DFT results

## ordered SrAu2In0.5Al1.5 (P-4m2)
r2SCAN results
shortest Au–Al bond length: 2.55 Å
shortest Au–In bond length: 2.75 Å
shortest Sr–Au bond length: 3.42 Å

## CeThNi2Ge2 (P-3m1)
r2SCAN results
shortest Ni–Ge bond length: 2.42 Å
shortest Ce–Ge bond length: 3.07 Å
shortest Th–Ni bond length: 3.09 Å

## Ca7Mg6Si14 (P6/mmm)
r2SCAN results
first-neighbor distance r(Si–Si): 2.26 Å
shortest Mg–Si bond length: 2.67 Å
shortest Ca–Si bond length: 3.12 Å

## Ba2PtAs2 (C2/m)
r2SCAN+rVV10 results
shortest Pt–As bond length: 2.48 Å
shortest Ba–As bond length: 3.35 Å
shortest Ba–Pt bond length: 3.37 Å

## Ca3Np2PuN6 (C2/m)
r2SCAN results
shortest Np–N bond length: 2.33 Å
shortest Pu–N bond length: 2.40 Å
shortest Ca–N bond length: 2.56 Å

## TlLa(SO3)2 (C2/c)
r2SCAN results
shortest S–O bond length: 1.52 Å
shortest La–O bond length: 2.45 Å
shortest Tl–O bond length: 2.87 Å

## Cr3CoN (Cmcm)
r2SCAN results
shortest Cr–N bond length: 1.99 Å
shortest Cr–Co bond length: 2.47 Å

## Ag2ZnFeO4 (P2/m)
r2SCAN+U results
shortest Fe–O bond length: 1.93 Å
shortest Ag–O bond length: 2.04 Å
shortest Zn–O bond length: 2.08 Å

## MnPd3Cu2 (Cmmm)
r2SCAN results
shortest Pd–Cu bond length: 2.58 Å
shortest Mn–Pd bond length: 2.62 Å

## MgZr5 (Cm)
r2SCAN results
first-neighbor distance r(Zr–Zr): 3.10 Å
shortest Mg–Zr bond length: 3.14 Å

## SrSiO3 (Pm-3m)
r2SCAN results
shortest Si–O bond length: 1.83 Å
shortest Sr–O bond length: 2.59 Å

## AgGa4Al (C2/c)
r2SCAN results
first-neighbor distance r(Ga–Ga): 2.67 Å
shortest Ga–Al bond length: 2.70 Å
shortest Ag–Al bond length: 2.72 Å

## Cs2Ce2PaS6 (C2/m)
r2SCAN+rVV10 results
shortest Pa–S bond length: 2.74 Å
shortest Ce–S bond length: 2.86 Å
shortest Cs–S bond length: 3.52 Å

## Y5P4S (I4/m)
r2SCAN results
shortest Y–P bond length: 2.80 Å
shortest Y–S bond length: 2.82 Å

## PdTa4S8 (P6_3/mmc)
r2SCAN results
shortest Ta–S bond length: 2.45 Å
shortest Pd–S bond length: 2.52 Å

## K3AmAs2S8 (C2/c)
r2SCAN+rVV10 results
shortest As–S bond length: 2.13 Å
shortest Am–S bond length: 2.86 Å
shortest K–S bond length: 3.10 Å